Simulation summary

Calculations on a single Ir adatom at a triangular-microfacet step edge (B step) on the (0001) face of Re with RPBE yield a step attachment energy at the ascending step edge, relative to the terrace (negative if bound to the step) of -0.574 eV.

With RPBE, we obtain for a single bismuth adatom at an A-type step, with its square microfacet, on Co(0001) a step attachment energy at the ascending step edge, relative to the terrace (negative if bound to the step) of -0.584 eV.